First-principles data

With DFT (PBEsol), we obtain for a neutral iron-site vacancy (VFe) in FeIrTi2 in P4/mmm (32-atom cell) a DOS within ~0.4 eV of EF of 0.781 states/eV per atom, a spin polarisation of the electronic states near the Fermi level of 21.04 %, a M_tot per cell of 2.582 μB and a maximum atom-resolved spin moment of 0.929 μB.
Calculations on Au3Pt in Pmmm with r²SCAN+SOC yield a DOS within ~0.4 eV of EF of 0.413 states/eV per atom.
Calculations on a tin substitutional on bismuth (SnBi) in AsBiSc2Zr2 in I4mm (1 in 5) with r2SCAN meta-GGA yield a DOS within ~0.4 eV of EF of 0.845 states/eV per atom.
Calculations on a neutral Cu-on-Ga antisite in Ca3Cu7Ga2 in C2/m (36-atom cell) with r²SCAN+rVV10 yield a DOS within ~0.4 eV of EF of 0.448 states/eV per atom.
With r²SCAN+rVV10, we obtain for a cobalt substitutional on nickel (CoNi) in NiSSe in P213 (1 in 8) (remark: doubtful: the average over energy may be far from the value at the Fermi level itself, and can even change the other way) a DOS within ~0.4 eV of EF of 0.674 states/eV per atom.
With DFT (PBEsol), we obtain for N5OZr6 in C2/m a DOS within ~0.4 eV of EF of 0.349 states/eV per atom, an arithmetic mean of the Voigt and Reuss shear moduli of 141.2 GPa, a Hill-averaged Young's modulus of 357.4 GPa, an ω_max(Γ) of the simulation cell of 552.9 1/cm, a Hill-averaged Poisson ratio of 0.266 and a longitudinal sound velocity vl (polycrystalline) of 7.722 km/s.
Calculations on neutral interstitial iridium (Ir(i)) in HgIr2O6 in P-31m (27-atom cell) with DFT-LDA yield a DOS within ~0.4 eV of EF of 0.621 states/eV per atom, a M_tot per cell of 0.002 μB and a maximum atom-resolved spin moment of 0.000 μB.
With mBEEF, we obtain for PtCu3 in Fmmm a DOS within ~0.4 eV of EF of 0.380 states/eV per atom.
With mBEEF, we obtain for AlCo3Sc2 in R-3m a DOS within ~0.4 eV of EF of 1.080 states/eV per atom.
With DFT (PBEsol), we obtain for a cobalt substitutional on iridium (CoIr) (next to 4 In and 8 Ir) in AlInIr6 in P4/mmm (1 in 24) a DOS within ~0.4 eV of EF of 0.994 states/eV per atom, a spin polarisation of the electronic states near the Fermi level of -3.93 %, a M_tot per cell of 1.071 μB and a maximum atom-resolved spin moment of 0.985 μB.
With rev-vdW-DF2, we obtain for neutral antisite palladium on the tellurium sublattice (PdTe) (4-fold site) in Pd3Te8 in R-3 (33-atom cell) a DOS within ~0.4 eV of EF of 0.549 states/eV per atom.
Calculations on a bismuth substitutional on tin (BiSn) in La3Sn3Y2 in P63/mcm (1 in 12) with DFT (PBEsol) yield a DOS within ~0.4 eV of EF of 1.025 states/eV per atom.
With HSE06 hybrid DFT, we obtain for Pd substituting for Co in LaCoIn5 in P4/mmm (1 in 4) a DOS within ~0.4 eV of EF of 0.364 states/eV per atom.
With DFT (PBEsol), we obtain for a zinc substitutional on lithium (ZnLi) (14-fold site) in Al4Li3Mg in P-4m2 (1 in 12) a DOS within ~0.4 eV of EF of 0.325 states/eV per atom.
Calculations on YScCSe in P63mc with MS1 yield a DOS within ~0.4 eV of EF of 0.052 states/eV per atom.
Calculations on a neutral La-on-Ti antisite in LaTi2Rh2 in I4/mmm (25-atom cell) with HISS yield a DOS within ~0.4 eV of EF of 0.692 states/eV per atom.